Calculated properties

Ga3IrTa2 (space group P63/mmc, hexagonal) was studied in r²SCAN+SOC (remark: doubtful: the average over energy may be far from the value at the Fermi level itself, and can even change the other way), where its D(E) averaged from about 0.4 eV below to about 0.4 eV above EF equals 0.462 states/eV per atom.

Within HSE06, a neutral Au interstitial (Au_i) in Au6Ba2Ge3 (space group P31m, trigonal) (33-atom host supercell) is found to have a D(E) averaged from about 0.4 eV below to about 0.4 eV above EF of 0.319 states/eV per atom.

Within r²SCAN, a neutral vacant Si site (VSi) (next to 2 Hf, 6 Ni and 1 Ti) in Ni4TiHf2Si4 (space group Immm, orthorhombic) (33-atom host supercell) is found to have a D(E) averaged from about 0.4 eV below to about 0.4 eV above EF of 0.454 states/eV per atom.

Within r²SCAN, Ga3Zn8Sr3 (space group C2/m, monoclinic) is found to have a D(E) averaged from about 0.4 eV below to about 0.4 eV above EF of 0.379 states/eV per atom.

Within r²SCAN, Nb substituting for Hf (next to 12 Al, 1 Hf and 3 Ti) in Hf3TiAl8 (space group R3m) (1 in 12) is found to have a D(E) averaged from about 0.4 eV below to about 0.4 eV above EF of 0.397 states/eV per atom.

Within LDA, Sr3BaSi6 (space group Amm2, orthorhombic) is found to have a D(E) averaged from about 0.4 eV below to about 0.4 eV above EF of 0.472 states/eV per atom.

A Hg-for-Zn substitution (Hg_Zn) in ZnNi2V (space group P4/mmm, tetragonal) (1 of 8 replaced) was studied in r²SCAN, where its D(E) averaged from about 0.4 eV below to about 0.4 eV above EF equals 0.698 states/eV per atom.

A Ta-for-Sc substitution (TaSc) in Zn4NiSc (space group Pmma, orthorhombic) (1 of 4 replaced) was studied in HSE06, where its D(E) averaged from about 0.4 eV below to about 0.4 eV above EF equals 0.338 states/eV per atom.

Within vdW-DF-cx, a neutral vacant N site (VN) in Zr6C3N2 (space group C2/m, monoclinic) (33-atom host supercell) is found to have a D(E) averaged from about 0.4 eV below to about 0.4 eV above EF of 0.315 states/eV per atom.

A neutral F interstitial in Zr2WMoS8 (space group Pmm2) (24-atom cell) was studied in OFR2 (remark: doubtful: the cell, or its vacuum, may be too small for this result), where its D(E) averaged from about 0.4 eV below to about 0.4 eV above EF equals 0.532 states/eV per atom.

Zn5AuCa6 (space group C2/m, monoclinic) was studied in vdW-DF-cx, where its D(E) averaged from about 0.4 eV below to about 0.4 eV above EF equals 0.619 states/eV per atom.

A neutral vacant Ni site (VNi) (5-fold site) in Ni5Si3 (space group P63/mcm, hexagonal) (32-atom host supercell) was studied in BEEF-vdW (remark: doubtful: the average over energy may be far from the value at the Fermi level itself, and can even change the other way), where its D(E) averaged from about 0.4 eV below to about 0.4 eV above EF equals 0.379 states/eV per atom.